First-principles data

Within r2SCAN meta-GGA, Ga$_{i}$ in GaP (gallium phosphide) (charge +3, atom: Ga with 4 P at 2.38 Å and 6 Ga at 2.89 Å, part of the defect) is found to have a ground-state Bader charge of Ga of 0.83 e.

Ga$_{Zr}$ in ZrN (zirconium nitride) [Fm$\bar{3}$m] was studied in r2SCAN meta-GGA, where its q$_{Bader}$(Ga) equals 1.58 e, its atomic magnetic moment of gallium equals 0 Bohr magnetons and its minimum Ga-N distance equals 2.20 Å.

Within r2SCAN on r2SCAN+rVV10 geometries, a surface Ga atom (bonded to 3 N, and to O of the adsorbate; level with the adsorbate-free surface's top heavy atom) beside intact adsorbed HCOOH on bare (10$\bar{1}$0) face of GaN (coverage 1.01 per nm²) (remark: at best metastable, as a reacted form is lower) is found to have a ground-state Bader charge of Ga of 1.69 e and a QTAIM charge of Ga in the presence of the core hole, including the hole's charge of 2.00 e.

H$_{i}$–Li$_{Ga}$ in monoclinic gallium oxide (charge -1, on the Ga site with 4 O at 1.84 to 1.87 Å) was studied in r2SCAN meta-GGA, where its q$_{Bader}$(Ga) averaged over 2 atoms 3.6 Å from the defect center equals 1.90 e, its q$_{Bader}$(O) averaged over 2 atoms 3.7 Å from the defect center equals -1.31 e and its q$_{Bader}$(Ga) averaged over 2 atoms 4.0 Å from the defect center equals 1.98 e.

Within r2SCAN on r2SCAN+rVV10 geometries, a Ga atom (bonded to 3 I, and to O of the surface) of intact adsorbed GaI3 on SiO$_{2}$(101) (α-cristobalite, single SiOH: 4.9 nm⁻²) (coverage 0.61 per nm²) is found to have a ground-state Bader charge of Ga of 1.19 e, a QTAIM charge of Ga in the presence of the core hole, including the hole's charge of 1.26 e and a ΔN$_{Bader}$ of the adsorbate (core-hole state minus ground state, overestimates charge transfer) of 0.11.

Ga_i in amorphous W$_{50}$Si$_{20}$N$_{30}$ (relaxed from the largest voids, mean over sites) was studied in r2SCAN meta-GGA (remark: a learned potential made the glass), where its Bader partial charge of gallium at rest, not at the saddle point equals 0.13 e, its V$_{B}$(Ga), relaxed site equals 13.1 Å3, its local moment on the Ga atom at its resting site equals 0 Bohr magnetons and its nearest-neighbour distance from Ga at its equilibrium position equals 2.35 Å.

Ga migration by the vacancy mechanism in MoP [P-6m2] (on Mo's site, paired with a vacancy of Mo) was studied in r2SCAN meta-GGA (remark: a structure wasn't relaxed in its final electronic state), where its Bader charge on Ga in the most stable configuration equals 0.77 e, its μ(Ga) in the lowest-energy state equals 0 Bohr magnetons, its relaxation volume Ω$_{rel}$ of the lowest-energy state equals 5.6 Å3, its shortest Ga-P distance in the lowest-energy state equals 2.24 Å and its shortest Ga-Mo distance in the lowest-energy state equals 2.49 Å.

Within r2SCAN meta-GGA, Ga_i in amorphous Pd$_{80}$Si$_{20}$ (relaxed from the largest voids, mean over sites) (remark: a learned potential made the glass) is found to have a Bader partial charge of gallium at the transition state of the lowest-activation-energy hop of 0.69 e, a volume enclosed by the zero-flux surfaces around Ga at the lowest-barrier hop's saddle point of 11.2 Å3, a Ga magmom at the transition state of the easiest hop of 0 Bohr magnetons and a Ga nearest-neighbor distance in the transition state of the easiest hop of 2.39 Å.

Within r2SCAN meta-GGA, La$_{Al}$–Ga$_{Al}$ in α-alumina (charge 0, atom: Ga with 6 O at 1.88 to 2.07 Å, part of the defect) is found to have a ground-state Bader charge of Ga of 1.98 e.

A Ga atom (bonded to Cl, and to Ti of the surface) of intact adsorbed GaCl3 on bare (100) face of TiN (coverage 0.86 per nm²) was studied in r2SCAN on r2SCAN+rVV10 geometries (remark: partly dissociated, with a bond stretched by over 18%; at best metastable, as a reacted form is lower), where its ground-state Bader charge of Ga equals 0.69 e, its QTAIM charge of Ga in the presence of the core hole, including the hole's charge equals 0.88 e and its ΔN$_{Bader}$ of the adsorbate (core-hole state minus ground state, overestimates charge transfer) equals 0.75.

Within r2SCAN on r2SCAN+rVV10 geometries, a surface Ga atom (bonded to 3 As, and to Cl of the adsorbate; 0.2 Å below the adsorbate-free surface's top heavy atom) beside reacted SiHCl3 (split into Cl2HSi (on As) and Cl (on Ga)) on bare (110) face of GaAs (coverage 0.74 per nm²) (remark: other products may be lower) is found to have a ground-state Bader charge of Ga of 0.95 e and a QTAIM charge of Ga in the presence of the core hole, including the hole's charge of 0.95 e.

Ga_i in amorphous Ir$_{45}$Ta$_{55}$ (relaxed from the largest voids, mean over sites) was studied in r2SCAN meta-GGA (remark: a learned potential made the glass), where its Bader partial charge of gallium at rest, not at the saddle point equals -0.04 e, its V$_{B}$(Ga), relaxed site equals 13.4 Å3, its local moment on the Ga atom at its resting site equals 0 Bohr magnetons and its nearest-neighbour distance from Ga at its equilibrium position equals 2.47 Å.

Ga$_{C}$ in NbC (niobium carbide) [Fm$\bar{3}$m] was studied in r2SCAN meta-GGA, where its q$_{Bader}$(Ga) equals -0.79 e, its atomic magnetic moment of gallium equals 0 Bohr magnetons, its V$_{rel}$ equals 11.4 Å3 and its minimum Ga-Nb distance equals 2.44 Å.

Ga_i in amorphous LaAlO$_{3}$ (charge +3, mean over cells) was studied in r2SCAN meta-GGA (remark: a learned potential made the glass), where its Bader atomic charge of Ga at the migration starting point equals 1.90 e, its total magnetic moment in the initial state of migration equals 0.0 Bohr magnetons, its d$_{min}$(Ga–X), X = any atom, migration initial state equals 1.87 Å and its strain energy of the amorphous host at the initial state of the hop equals 6.34 eV.

Ga_i in amorphous Cu$_{50}$Ta$_{50}$ (relaxed from the largest voids, mean over sites) was studied in r2SCAN meta-GGA (remark: a learned potential made the glass), where its Bader partial charge of gallium at rest, not at the saddle point equals -0.25 e, its V$_{B}$(Ga), relaxed site equals 14.2 Å3, its local moment on the Ga atom at its resting site equals 0 Bohr magnetons and its nearest-neighbour distance from Ga at its equilibrium position equals 2.34 Å.